{"formula": "gaseous TeMe(NiPr2)", "case": "name: (diisopropylamido)(methyl)tellurium", "xc": "binary-encounter-Bethe (BEB) theory on Hartree-Fock orbitals with an ωB97M-V threshold", "remark": "not checked against measurements", "total electron-impact ionization cross section at 50 eV [Å²]": 25.0, "total electron-impact ionization cross section at 70 eV [Å²]": 26.1, "total electron-impact ionization cross section at 100 eV [Å²]": 25.1, "total electron-impact ionization cross section at 200 eV [Å²]": 19.6, "total electron-impact ionization cross section at 500 eV [Å²]": 11.3, "total electron-impact ionization cross section at 1000 eV [Å²]": 6.81}
{"formula": "a-InGaZnO (In:Ga:Zn = 4:1:1)", "case": "In atom (bonded to 5 O and 1 H; to 5 O without the defect; 2.02 Å from the defect) at interstitial H (charge -1; as H on metal; nearest metals In at 1.9 Å, In at 2.0 Å, In at 2.7 Å, In at 2.9 Å and In at 3.5 Å)", "xc": "r2SCAN", "remark": "not checked against measurements; a learned potential made the glass; usually not the lowest form at this charge; without the cell's charged background, about 0.2 eV higher per unit of positive charge; with the core hole its sign may differ", "initial-state In 1s binding-energy shift (relative to its element's mean in the defect-free film) [eV]": 0.07, "initial-state In 1s binding-energy shift (relative to the same atom without the defect) [eV]": 0.17}
{"formula": "(101) surface of α-cristobalite SiO2 with 4.9 Q³ silanols/nm²", "case": "band of the Si-O stretch of OH bonded to Si and Zn (one mode per cell) at the reacting site before the step Zn-O-H* + HfCl4 → Zn-O-HfCl3* + HCl (earlier: ZnMe2 binds at O-H and loses Me as CH4, then H2O replaces the grafted group's Me with OH, releasing CH4), cell covering 1.6 square nanometres", "xc": "rev-vdW-DF2", "remark": "not checked against measurements", "infrared intensity (per cell, field normal to the surface) [km/mol]": 25}
{"formula": "gaseous Pd(OAc)2", "case": "name: bis(acetato)palladium", "xc": "binary-encounter-Bethe (BEB) theory on G0W0 levels//ωB97X-D3(BJ)", "remark": "not checked against measurements", "total electron-impact ionization cross section at 70 eV [Å²]": 21.3, "total electron-impact ionization cross section at 100 eV [Å²]": 21.5, "total electron-impact ionization cross section at 200 eV [Å²]": 18.2, "total electron-impact ionization cross section at 500 eV [Å²]": 11.2, "total electron-impact ionization cross section at 1000 eV [Å²]": 6.95}
{"formula": "otherwise H-covered diamond(111)", "case": "reaction H2O(g) → OH* + H* (dissociative adsorption) at two neighbouring top atoms (bare C and bare C), 0.88 nm² cell", "xc": "r²SCAN+rVV10", "Bader charge of the reacting O atom at the transition state [e]": -0.93, "Bader charge of the reacting H atom at the transition state [e]": 0.22}
{"formula": "reaction Hf(NH3)CpCl* → Hf(NH2)CpCl* + H* on Hf/N-terminated HfN(100)", "xc": "harmonic transition-state theory on RPBE//rev-vdW-DF2", "remark": "the barrier may be too low, as DFT didn't follow the whole path", "log10 of the forward rate constant in s⁻¹ (200 °C)": 7.4, "log10 of the forward rate constant in s⁻¹ (300 °C)": 8.4, "log10 of the forward rate constant in s⁻¹ (400 °C)": 9.1, "log10 of the backward rate constant in s⁻¹ (300 °C, per site at unit coverages)": -8.3}
{"formula": "2H-WS2:F (P63/mmc, 6.25% S-site substitution, [F] = 2.3×10²¹ cm⁻³)", "case": "bulk layered host, neutral dopants in periodic supercell geometry, lattice held at undoped r2SCAN+rVV10 values, site sym. m, w/o SOC", "xc": "HSE06 on r²SCAN+rVV10 geometries", "remark": "not checked against measurements", "calculated band gap of the undoped host [eV]": 1.576}
{"formula": "gas-phase reaction Zr(N(CH3)2)4 + H → Zr(CH3NCH2)(N(CH3)2)3 + H2", "xc": "PBE0-D3(BJ)//ωB97X-D3(BJ)", "remark": "the same calculation in ωB97M-V missed its lab check on transition metals' reaction enthalpies", "reaction enthalpy at 298 K [kJ/mol]": -60.6}
{"formula": "4H-SiC", "case": "defect pair of O in an interstitial position and a Be-on-Si substitution, 4H polytype, charge -1, spin 1/2, on the quasi-cubic site of Si, about Cs symmetry, nucleus: O with 1 C at 1.36 Å, 1 Si at 1.67 Å and 1 Be at 1.78 Å, part of the defect, 1.36 Å from the atom with the most spin", "xc": "HSE06", "principal ¹⁷O hyperfine value (smallest in size) [MHz]": 2.01, "principal ¹⁷O hyperfine value (middle in size) [MHz]": 3.86, "principal ¹⁷O hyperfine value (largest in size) [MHz]": -46.8, "core-polarization part of the isotropic ¹⁷O hyperfine coupling [MHz]": 11.7}
{"formula": "free-standing (101) slab of tetragonal (P42/nmc) ZrO2 with 6 cation layers", "case": "hkl with respect to a = 3.6 Å, b = 3.6 Å, c = 5.2 Å, bare surfaces, 1 Sn on Zr sites per 45 Å² supercell, dopants in cation layer 2 from the surface", "xc": "LDA on r²SCAN+rVV10 geometries", "remark": "not checked against measurements", "solution energy (taking up rutile SnO2 and giving off monoclinic ZrO2) [eV per Sn]": 0.326, "change on doping in the vacuum-level step (face near the dopants minus far face) [eV]": 0.01}
{"formula": "antipolar o-ZrO2 (Pbca) with 18.8% Tb cation substitution compensated by 4.69% vacancies on the O sublattice", "case": "cell and ions relaxed to zero stress, single Zr26Tb6O61 SQS cell", "xc": "PBEsol", "remark": "not checked against measurements; the antipolar phase is strongly distorted; a more distorted form of the stress-free antipolar phase is lower", "shortest edge of the pseudocubic cell [Å]": 5.095, "middle edge of the pseudocubic cell [Å]": 5.153, "longest edge of the pseudocubic cell [Å]": 5.250}
{"formula": "AlN (10-10) face with all top aluminum sites singly occupied by OH and all top nitrogen sites singly occupied by hydrogen", "case": "Al atom (bonded to 3 C, and to O of the surface) of intact adsorbed AlMe3, θ = 1.08 nm⁻²", "xc": "r²SCAN ΔSCF on r²SCAN+rVV10 geometries", "remark": "its lab check passed, but had no case like this; the surface is metastable, as it has a lower form", "core-level Al 2p3/2 binding-energy shift (relative to the substrate's own line) [eV]": -1.44, "initial-state part of the Al 2p3/2 shift (relative to the substrate's own line) [eV]": -2.12, "final-state (screening) part of the Al 2p3/2 shift (relative to the substrate's own line) [eV]": 0.68}